Computed values

## AgInZrSe2S2 (Imma), neutral Ag vacancy
r2SCAN meta-GGA results
ΔM_tot per vacancy: 0.00 μB

## Cs2TiW2TeO12 (No. 12), neutral V_{O} defect
HSE06 hybrid DFT results
ΔM_tot per vacancy: 0.00 μB

## CoMn4N4 (I4/mmm), neutral N vacancy
r2SCAN meta-GGA results
ΔM_tot per vacancy: 0.70 μB

## ordered BaTe0.5Se0.5 (No. 166), neutral V_{Se} defect
r2SCAN+rVV10 results
ΔM_tot per vacancy: 0.93 μB

## ZnSnP2 (zinc tin phosphide) (No. 112), neutral V_{Zn} defect
r2SCAN meta-GGA results
ΔM_tot per vacancy: 0.00 μB

## LiSrCaAlSbSe2 (No. 166), neutral V_{Se} defect
r2SCAN meta-GGA results
ΔM_tot per vacancy: 0.00 μB

## Hf8N5 (hafnium nitride) (No. 115), neutral V_{N} defect
r2SCAN meta-GGA results
ΔM_tot per vacancy: 0.00 μB

## CdAl4As4Te (No. 82), neutral V_{Cd} defect
r2SCAN+rVV10 results
ΔM_tot per vacancy: 2 μB

## Cs9K3Mn2W4O24 (P-3m1), neutral O vacancy
r2SCAN+U results
ΔM_tot per vacancy: 2 μB

## MnTi2O6 (Pbcn), neutral O vacancy
r2SCAN meta-GGA results
ΔM_tot per vacancy: 2 μB

## Sr8NiFe6RhO24 (P4/mmm), neutral O vacancy
r2SCAN meta-GGA results
ΔM_tot per vacancy: 1.04 μB

## ordered RuTe0.5S1.5 (No. 146), neutral V_{Te} defect
r2SCAN+rVV10 results
ΔM_tot per vacancy: 0.00 μB